Relaxed structures from a DFT study of Co(CO)4 adsorbed on Si-terminated CoSi2(111) precovered with 2.7 N(CH3)2 per nm²

They can include metastable forms and reference structures, such as a clean host or a free molecule. Learned potentials proposed many of the starting structures, and made any amorphous part.

A slab (C6Co36H18N3Si72), relaxed in rev-vdW-DF2 with the first 54 atoms held:
135
Lattice="11.3475 0 0 -5.6737 9.8272 0 0 0 30" pbc="T T F"
Si 0 2.184 6
Si 3.783 2.184 6
Si 7.565 2.184 6
Si -1.891 5.46 6
Si 1.891 5.46 6
Si 5.674 5.46 6
Si -3.782 8.735 6
Si 0 8.735 6
Si 3.783 8.735 6
Co 1.891 1.092 6.772
Co 5.674 1.092 6.772
Co 9.456 1.092 6.772
Co 0 4.368 6.772
Co 3.783 4.368 6.772
Co 7.565 4.368 6.772
Co -1.891 7.643 6.772
Co 1.891 7.643 6.772
Co 5.674 7.643 6.772
Si 0 0 7.544
Si 3.783 0 7.544
Si 7.565 0 7.544
Si -1.891 3.276 7.544
Si 1.891 3.276 7.544
Si 5.674 3.276 7.544
Si -3.783 6.552 7.544
Si 0 6.552 7.544
Si 3.783 6.552 7.544
Si 1.891 1.092 9.088
Si 5.674 1.092 9.088
Si 9.456 1.092 9.088
Si 0 4.368 9.088
Si 3.783 4.368 9.088
Si 7.565 4.368 9.088
Si -1.891 7.643 9.088
Si 1.891 7.643 9.088
Si 5.674 7.643 9.088
Co 0 0 9.861
Co 3.783 0 9.861
Co 7.565 0 9.861
Co -1.891 3.276 9.861
Co 1.891 3.276 9.861
Co 5.674 3.276 9.861
Co -3.783 6.552 9.861
Co 0 6.552 9.861
Co 3.783 6.552 9.861
Si 0 2.184 10.633
Si 3.783 2.184 10.633
Si 7.565 2.184 10.633
Si -1.891 5.46 10.633
Si 1.891 5.46 10.633
Si 5.674 5.46 10.633
Si -3.782 8.735 10.633
Si 0 8.735 10.633
Si 3.783 8.735 10.633
Si 0.014 0.011 12.182
Si 7.594 0.015 12.187
Si -1.872 3.267 12.188
Si 1.885 3.261 12.188
Si 5.712 3.261 12.184
Si -3.753 6.521 12.189
Si 0.002 6.524 12.184
Si 3.8 6.542 12.197
Si -1.873 9.818 12.167
Co 3.798 2.174 12.9
Co -3.763 8.723 12.897
Co 0.02 8.729 12.899
Co -0.008 2.188 12.995
Co 7.603 2.192 12.996
Co -1.876 5.425 12.996
Co 1.884 5.438 12.953
Co 5.71 5.434 12.953
Co 3.803 8.752 12.953
Si 1.9 1.077 13.668
Si 5.683 1.092 13.667
Si 3.796 4.354 13.667
Si -1.87 7.638 13.668
Si 1.898 7.639 13.664
Si 5.693 7.641 13.665
Si 9.465 1.091 13.804
Si 0.007 4.356 13.803
Si 7.583 4.363 13.805
Si 3.748 2.144 15.175
Si -3.722 8.719 15.174
Si -0.009 8.787 15.175
Si 0.012 2.174 15.302
Si 7.564 2.179 15.301
Si 5.699 5.428 15.255
Si -1.881 5.468 15.301
Si 1.864 5.454 15.255
Si 3.803 8.765 15.255
Co 1.886 7.651 15.95
Co 1.878 1.052 15.97
Co 5.655 1.126 15.969
Co 3.784 4.354 15.956
Co -1.845 7.646 15.972
Co 5.69 7.646 15.951
Co 9.452 1.082 16.249
Co 0.016 4.361 16.245
Co 7.569 4.381 16.248
Si 3.785 6.552 16.524
Si 1.979 3.2 16.625
Si -1.888 3.275 16.601
Si -3.76 6.663 16.625
Si 1.788 9.789 16.625
Si 3.786 0 16.663
Si 5.542 3.222 16.735
Si 0.025 6.695 16.734
Si -5.557 9.736 16.735
N 10.418 0.494 18.104
N 6.57 3.834 18.105
N 0.04 5.499 18.103
H 7.61 2.004 18.389
H 0.14 2.307 18.388
H -2.066 5.521 18.385
H 2.151 5.497 18.354
H 5.508 5.66 18.353
H 3.689 8.491 18.355
C -0.394 1.551 18.976
C 7.221 2.844 18.977
C 6.052 4.92 18.951
C -1.145 5.435 18.974
C 1.237 5.4 18.951
C 4.061 9.332 18.951
H 10.124 2.033 19.521
H 8.051 3.323 19.522
H 1.252 4.421 19.461
H -1.149 4.476 19.519
H 6.89 5.427 19.461
H 3.206 9.806 19.462
H 0.308 1.118 19.712
H 6.496 2.452 19.713
H 5.368 4.509 19.716
H 1.225 6.198 19.715
H -1.12 6.259 19.71
H 4.759 8.943 19.715
